DFT results

We ran r²SCAN on O_i in a-InGaZnO4 (-1 charge state, O coordinated to one Ga at 2.03 Å and two In at 2.21 and 2.54 Å) (remark: a learned potential made the glass) and found that its Bader charge of that O is -0.88 e.
We ran r2SCAN+rVV10 on the reaction Si-O + HF → Si-F + H-O of one molecule with one Si-O bond in a-SiO2 after densification (one bond chosen as representative, 1.63 Å long, coordination 4 O at the attacked Si and 2 Si at the leaving O, angle at that O 148°) (remark: not checked against measurements; the glass is a bond-switching model) and found that its pre-reaction complex (PRC) formation energy from the free gas molecule and the empty glass host is 0.63 eV.